We ran r²SCAN on Y$_{5}$TaRu$_{6}$ (Immm) and found that its elastic constant C$_{11}$ is 215 GPa, its elastic constant C$_{12}$ is 76.8 GPa, its elastic constant C$_{13}$ is 117 GPa, its elastic constant C$_{22}$ is 245 GPa, its elastic constant C$_{23}$ is 79.7 GPa and its elastic constant C$_{33}$ is 210 GPa.